- CaZrN2 (R-3m), +1% biaxial strain in the (0001) plane: HSE06 theoretical band gap 1.46 eV
- GeRh2Ti (I4/mmm): HISS theoretical band gap 0.00 eV